Calculations on S at a Σ = 13 (510)[001] symmetric tilt GB in face-centred cubic Cu (solute coverage of one atom per 0.98 nm²) with r2SCAN meta-GGA (remark: not checked against measurements) yield an energy change on moving the solute from a substitutional site in bulk Cu to the free-surface site where cleavage leaves it of -2.71 eV. With r2SCAN meta-GGA, we obtain for tantalum at the coincidence-lattice interface of copper (111) with the (0001) face of β-phase Si3N4 (A = 0.50 nm² per solute, coincidence lattice of 9:1 surface meshes, azimuthal rotation 0°, Si3N4 strained by -0.3% and -0.3%) (remark: not checked against measurements; an idealized interface, with no sites tried inside the Si3N4; the fracture surfaces are metastable; the conductor would break within itself first) a surface segregation energy, substitutional solute in bulk Cu to the Cu fracture surface, negative if bound of 0.00 eV. With r2SCAN meta-GGA, we obtain for Ag at the coincidence interface of Cu(111) with O-terminated α-quartz SiO2(0001) (one solute atom per 0.66 nm², matched at 4:1 surface cells, rotated by 0°, SiO2 strained by 2.8% and 2.8%) (remark: not checked against measurements; an idealized interface, with no sites tried inside the SiO2; the conductor would break within itself first; the bare oxygen-rich face may have a lower form) a surface segregation energy, substitutional solute in bulk Cu to the Cu fracture surface, negative if bound of -0.92 eV. Calculations on Zn at the Cu(111)/TaN(0001) coincidence interface with Ta-terminated WC-type TaN (A = 0.66 nm² per solute, coincidence lattice of 4:3 surface meshes, azimuthal rotation 30°, TaN strained by -0.6% and -0.6%) with r2SCAN meta-GGA (remark: not checked against measurements; an idealized interface, with no sites tried inside the TaN; the host has moments that may be an artifact; the conductor would break within itself first) yield a free-surface segregation energy, solute on the TaN fracture surface, referenced to a substitutional site in bulk copper (negative if bound) of -0.28 eV.